bare β-Ga2O3(010), surface Ga atom (bonded to 5 O; 1.6 Å below the adsorbate-free surface's top heavy atom) beside reacted SiH(NMe2)3 (split into C4H12N2Si (on Ga and O), H (on Ga) and C2H6N (on Ga)), coverage 0.73 per nm² | r2SCAN ΔSCF on r2SCAN+rVV10 geometries (remark: its lab check passed, but had no case like this; the surface is metastable, as it has a lower form; other products may be lower) | Ga 2p3/2 CLS relative to the substrate component -0.02 eV | Ga 2p3/2 BE shift from the substrate line (initial-state part only) 0.03 eV | final-state contribution to the Ga 2p3/2 core-level shift relative to the substrate peak -0.05 eV
bare Ge(100), with buckled dimers (p(2×2)), Ga atom (in C4H10Ga; bonded to 2 C, and to 2 Ge of the surface) of reacted GaEt3 (split into C4H10Ga (on Ge) and C2H5 (on Ge)), coverage 0.78 per nm² | PBEsol ΔSCF on r2SCAN+rVV10 geometries (remark: not checked against measurements; other products may be lower) | shift in Ga 2p3/2 binding energy from Ga bonded to 3 C in gas-phase GaEt3 -1.80 eV
bare GaAs (110) substrate, surface Ga atom (bonded to 3 As, and to N of the adsorbate; 0.4 Å below the adsorbate-free surface's top heavy atom) beside the adsorbed product of the step N2H4 → NHNH2* + H* (N2H4 dissociates at a bond to H), coverage 0.74 per nm² | PBEsol ΔSCF on r2SCAN+rVV10 geometries (remark: its lab check passed, but had no case like this; the product may have lower forms) | Ga 2p3/2 CLS relative to the substrate component 0.31 eV
NH<sub>2</sub>/H-terminated Si(100)-(2×1) (one of each per dimer, all NH<sub>2</sub> on the same side of the dimer row), Ga atom (bonded to 3 C, and to N of the surface) of intact adsorbed GaMe3, coverage 0.85 per nm² | PBEsol ΔSCF on r2SCAN+rVV10 geometries (remark: not checked against measurements) | ΔE<sub>B</sub>(Ga 2p3/2) with Ga bonded to 3 C in gas-phase GaMe3 as zero -2.98 eV
GaN(10-10), with one NH2 on each top Ga and one H on each top N, surface Ga atom (bonded to 3 N, and to O of the adsorbate; 1.9 Å below the adsorbate-free surface's top heavy atom) beside reacted O3 (split into H2NO (with NH2 from the slab, with no bond to the surface) and O2 (on Ga)), coverage 1.01 per nm² | HSE06 ΔSCF on r2SCAN+rVV10 geometries (remark: its lab check passed, but had no case like this; other products may be lower) | Ga 2p3/2 CLS relative to the substrate component 0.20 eV
amorphous InGaZnO<sub>4</sub> with 6.9 OH groups/nm², surface Ga atom (bonded to 3 O, and to N of the adsorbate; 1.4 Å below the adsorbate-free surface's top heavy atom) beside the adsorbed product of the step O-H* + O-Zr(C5H5)(NMe2)2* → (O)2Zr(C5H5)(NMe2)* + HNMe2 (earlier: ZrCp(NMe2)3 binds at O-H and loses NMe2 as HNMe2), coverage 0.86 per nm² | HSE06 ΔSCF on r2SCAN+rVV10 geometries (remark: its lab check passed, but had no case like this; one small patch, and a learned potential made the glass; the surface is metastable, as it has a lower form; the product may have lower forms) | Ga 2p3/2 CLS relative to the substrate component 1.05 eV